{"formula": "α-quartz SiO₂", "case": "missing Si atom (v_Si), net spin moment: 0 μB for charge 0, 1 μB for charge -1, metastable defect configuration for charge 0", "xc": "HSE06 + one-dimensional multiphonon theory", "remark": "may be a broken-symmetry spin state; one charge is never the lowest (negative U); one vibration describes it poorly; from an extrapolated curve; other routes probably dominate; such values missed their lab check badly, and real capture can be far faster", "direct multiphonon capture cross-section at 300 K (hole capture at charge -1) [cm²]": 4.1e-18, "direct multiphonon capture cross-section at 150 K (hole capture at charge -1) [cm²]": 2.4e-18, "direct multiphonon capture cross-section at 450 K (hole capture at charge -1) [cm²]": 9e-18, "direct multiphonon capture coefficient at 300 K (hole capture at charge -1) [cm³/s]": 2.3e-11, "activation energy of the capture cross-section near 300 K (hole capture at charge -1) [eV]": 0.04}
{"formula": "AlN(101̄0) with 1 ML NH₂ atop surface Al and 1 ML H atop surface N (one per site)", "case": "band of the symmetric N-H stretch of weakly hydrogen-bonded NH2 bonded to Al (4 modes per cell) at the reacting site after the step N-H* + MoO2Cl2 → N-MoO2Cl* + HCl, cell covering 0.9 square nanometres", "xc": "DFT-PBEsol", "remark": "not checked against measurements; the product may have lower forms", "infrared intensity (per cell, field normal to the surface) [km/mol]": 10}
{"formula": "gas-phase dissociative ionization e⁻ + IrH(chd) → IrH + chd⁺ + 2 e⁻", "case": "chd: 1,3-cyclohexadiene", "xc": "ωB97M-V//ωB97X-D3(BJ)", "remark": "not checked against measurements", "thermochemical threshold energy at 0 K [eV]": 10.80}
{"formula": "LuPtSi", "sg": "Pnma", "case": "lattice constants ordered as b < a < c", "xc": "DFT-r2SCAN", "lattice constant a [Å]": 6.829, "lattice constant b [Å]": 4.218, "lattice constant c [Å]": 7.379}